Computed values

DFT-r2SCAN predicts that Co4Ni (#71) has a magnetization M of 1.58 μB per atom.
DFT-HSE06 predicts that a neutral sulfur vacancy (site 1 of 3) in Cd4HgS3Te2 (#8) (supercell size: 30 atoms, reference: pure elements) has a defect formation energy of 2.98 eV.
DFT-r2SCAN predicts that ScAg3Zn2 (#194) has a mean atomic volume of 17.2 Å3/atom.
DFT (LDA) predicts that Ag5Al7 (#6) has a density of states within about 0.4 eV of the Fermi energy of 0.320 states/eV per atom.